First-principles data

| compound | symmetry | theory | remark | result |
|---|---|---|---|---|
| RuNi3Pt2 | P3m1, #156 | PET-OMat-S (machine-learned potential) | without LO-TO splitting | highest-frequency Γ mode without LO–TO splitting 275 cm-1 |
| Ga2AlPS3 | Cm, #8 | GW (G0W0 from r2SCAN) | - | calculated VBM–CBM gap 2.7 eV |
| VSn2S2Te2Se2 | C2/m, #12 | DFT-LDA | - | average DOS within approximately ±0.2 eV of the Fermi level 0.542 states/eV per atom; near-EF spin polarization 36.14 %; largest on-site spin moment 0.986 μB |
| rock-salt NpSe | - | hybrid DFT (HSE06) | - | total magnetic moment per atom 2.1 μB per atom |